At the r2SCAN level, Li$_3$CuZn$_2$In$_2$ in No. 119 shows a computed band gap E$_g$ of 0.00 eV. At the r2SCAN+U+rVV10 level, CoCrCl4 in P21212 shows a magnetic moment of 0.00 μB per atom. According to r2SCAN, VCr$_3$N in No. 123 has a mean atomic volume of 11.5 Å3/atom. Experiment gives CrO(OH) (bracewellite, Pnma) a density of 4.47 g/cm³ (single crystal). According to PBE, CrO(OH) in P213 has a theoretical density of 4.64 g cm⁻³, a formation energy with respect to competing phases of 119 meV/atom and an atomisation energy per atom of 4.67 eV per atom. At the r2SCAN+U level, MnRhO3 in R3 shows a magnetic moment of 0.80 μB per atom. According to r2SCAN+U, Sr2MnGaO5 in P4/mmm has a theoretical density of 5.51 g cm⁻³ and a formation energy with respect to competing phases of 95 meV/atom. According to r2SCAN, Fe8C in I4/mmm has an E$_{form}$ of 0.05 eV per atom. At the HSE06 level, WMo3O12 in Cm shows a computed direct gap E$_g$^dir of 3.08 eV. According to PBE, La$_2$RuI$_2$ in No. 164 has a mean atomic volume of 38.1 Å3/atom. According to r2SCANh, KCaP in F-43m has a mean atomic volume of 30.8 Å3/atom. According to r2SCAN, HfNi$_3$Au$_2$ in No. 9 (no spin) has a theoretical density of 14.62 g cm⁻³, an atomisation energy per atom of 4.87 eV per atom and a D(E$_F$) of 0.511 per eV per atom. At the r2SCAN+U level, CoO (cobaltous oxide) in No. 1 shows a computed band gap E$_g$ of 2.62 eV. At the r2SCAN level, NaOsO3 in Pnma (no spin) shows a mean atomic volume of 10.7 Å3/atom. At the HSE06 level, RbLu$_2$TaO$_6$ in No. 4 shows a computed direct gap E$_g$^dir of 5.72 eV. According to r2SCAN+U, KNiF$_4$ in No. 148 has a magnetic moment of 0.17 μB per atom. According to PBE, Lu$_2$FeP$_2$ in No. 224 has an E$_{form}$ of -0.77 eV per atom. According to PBE, Ti$_2$WC$_3$ in No. 164 has an E$_{form}$ of -0.57 eV per atom. According to r2SCAN+U, GaCrCl$_3$ in No. 9 has a magnetic moment of 0.80 μB per atom. According to r2SCAN+U, Cs$_2$NaCeI$_6$ in No. 225 (remark: the magnetic order is undecided) has a largest atomic magnetic moment of 1.02 μB, a saturation magnetisation μ_0M_s of 0.02 T and a ferromagnetic stabilization energy relative to the lowest competing magnetic order of 0.0 meV per magnetic atom. At the r2SCAN+rVV10 level, BeMnCl$_4$ in No. 63 shows a theoretical density of 2.75 g cm⁻³, a formation energy with respect to competing phases of 44 meV/atom and an atomisation energy per atom of 3.74 eV per atom. According to LDA against the same structure, Sc3Pt2 in R-3 (compare: structure) has an E − E$_{ref}$ (LDA, ref: lower-energy structure in the trial report) of 32 meV/atom. At the r2SCAN level, NaAuS$_4$O$_{14}$ in No. 14 shows a theoretical density of 3.22 g cm⁻³, a formation energy with respect to competing phases of -23 meV/atom and an atomisation energy per atom of 4.05 eV per atom. According to r2SCANh, LiInW2O8 in C2/c has an E$_{form}$ of -2.26 eV per atom. According to r2SCAN+U, with Eu²⁺ and U = 5 eV, SrEuF4 in P4/mmm has an energy position of the first unoccupied 4f state from r²SCAN+U of 15.5 eV and a r2SCAN+U energy of the highest occupied 4f state of 4.7 eV.